Task: estimate the PBEsol result for the (11-20) surface of Sc4Zn3Al (R-3m) (4.7 Å film).
Answer: electronic density of states near the Fermi level (within about 0.2 eV) 1.384 states/eV per atom

Q: What does PBEsol give for tetragonal Ir<sub>8</sub>Ni (No. 139)?
A: The electronic density of states near the Fermi level (within about 0.2 eV) is 1.090 states/eV per atom.

Task: estimate the SOGGA result for tetragonal Y<sub>5</sub>RuCu<sub>4</sub> (No. 123).
Answer: electronic density of states near the Fermi level (within about 0.2 eV) 0.645 states/eV per atom

Q: What does r2SCAN+rVV10 give for the (110) facet of tetragonal Ti<sub>4</sub>Fe<sub>5</sub>Ga (No. 123) (6.2 Å film) (remark: doubtful)?
A: The electronic density of states near the Fermi level (within about 0.2 eV) is 0.793 states/eV per atom, the spin polarization near E<sub>F</sub> is -31.70 % and the largest on-site spin moment is 2.473 μ_B.

Q: What does optB88-vdW give for the (110) facet of tetragonal Zr<sub>4</sub>PtCu (No. 123) (9.3 Å film)?
A: The electronic density of states near the Fermi level (within about 0.2 eV) is 1.057 states/eV per atom.

Task: estimate the r2SCAN+D3(BJ) result for orthorhombic Pt<sub>5</sub>PdGe<sub>2</sub>Si (No. 38) (remark: doubtful: the k-mesh, or the interpolation on it, may be too coarse).
Answer: electronic density of states near the Fermi level (within about 0.2 eV) 0.240 states/eV per atom

Q: What does r2SCAN give for the (100) facet of orthorhombic Nb<sub>4</sub>Pt (No. 69) (6.9 Å film)?
A: The electronic density of states near the Fermi level (within about 0.2 eV) is 1.320 states/eV per atom.

Q: What does HSE06 give for the (110) surface of ThAu2In (Fm-3m) (7.5 Å film) (remark: doubtful)?
A: The electronic density of states near the Fermi level (within about 0.2 eV) is 0.515 states/eV per atom.